First-principles data

Cu3Ti-type Cu<sub>3</sub>Sn, under biaxial strain of +0.75% in the (001) plane by PET-OMAD-S (machine-learned potential) => energy relative to the unstrained cell 0.763 meV/atom, mean in-plane stress, positive in tension 1.128 GPa
rock-salt PbTe [No. 225], under biaxial strain of -0.5% in the (001) plane by DFT (LDA) => energy relative to the unstrained cell 0.741 meV/atom, mean in-plane stress, positive in tension -0.744 GPa
wurtzite AlSb [No. 186], sheared by +3% between the [1-100] and [0001] axes by DFT-PBEsol => energy relative to the unstrained cell 1.842 meV/atom, shear stress 0.672 GPa
Nb<sub>3</sub>WS<sub>4</sub>Se<sub>4</sub>, free-standing 2D crystal, uniaxial strain of +2% in the sheet plane, transverse to the shortest primitive vector by PET-OMat-S (machine-learned potential) => energy relative to the unstrained cell 2.764 meV/atom, uniaxial stress, positive in tension 1.384 N/m
LaYO3 [P3m1], +1.5% uniaxial strain along [0001] by DFT-PBEsol => energy relative to the unstrained cell 1.000 meV/atom, uniaxial stress, positive in tension 1.626 GPa
Pt<sub>3</sub>Pd<sub>3</sub>GeSi<sub>2</sub> [No. 38], under biaxial strain of -2.4% in the (001) plane by PET-OMat-S (machine-learned potential) => energy relative to the unstrained cell 4.524 meV/atom, mean in-plane stress, positive in tension -2.150 GPa
CoPd [No. 12], under biaxial strain of -1% in the (100) plane by MEAM (force field) => energy relative to the unstrained cell 4.579 meV/atom, mean in-plane stress, positive in tension -5.844 GPa
PbSiP<sub>2</sub> [No. 156], under biaxial strain of -0.8% in the (0001) plane by SevenNet-l3i5+D3(BJ) (machine-learned potential) => energy relative to the unstrained cell 0.696 meV/atom, mean in-plane stress, positive in tension -0.566 GPa
LaYV2O8 [I-4m2], +3.38% shear strain between [110] and [001] by PET-MAD-S 1.6 (machine-learned potential) => energy relative to the unstrained cell 1.973 meV/atom, shear stress 1.316 GPa
θ-Al2O3 [C2/m], +3.38% shear strain between [001] and [010] by MACE-MPA-0 (machine-learned potential) => energy relative to the unstrained cell 2.233 meV/atom, shear stress 2.171 GPa
Ni<sub>2</sub>CuSn [No. 40], under biaxial strain of +1.2% in the (001) plane by PET-MAD-S 1.6 (machine-learned potential) => energy relative to the unstrained cell 3.023 meV/atom, mean in-plane stress, positive in tension 3.106 GPa
Fe3RhN [Pm-3m], +0.8% biaxial strain in the (111) plane by MACE-MPA-0 (machine-learned potential) => energy relative to the unstrained cell 1.277 meV/atom, mean in-plane stress, positive in tension 2.225 GPa
ordered Ge<sub>0.75</sub>Si<sub>0.25</sub> [No. 160], sheared by +2.4% between the [0001] and [11-20] axes by revTPSS => energy relative to the unstrained cell 1.863 meV/atom, shear stress 1.113 GPa
ordered Sn<sub>0.25</sub>Ge<sub>0.75</sub> [No. 115], ε_[110] = +1%, uniaxial by GFN1-xTB (tight binding) => energy relative to the unstrained cell 0.532 meV/atom, uniaxial stress, positive in tension 0.614 GPa
SrCuSb [No. 194], under biaxial strain of +3% in the (0001) plane by vdW-DF2 => energy relative to the unstrained cell 17.28 meV/atom, mean in-plane stress, positive in tension 2.986 GPa
SrPbTi<sub>2</sub>O<sub>6</sub> [No. 25], under biaxial strain of -1.5% in the (010) plane by CHGNet 0.3.0 (machine-learned potential) => energy relative to the unstrained cell 2.598 meV/atom, mean in-plane stress, positive in tension -2.148 GPa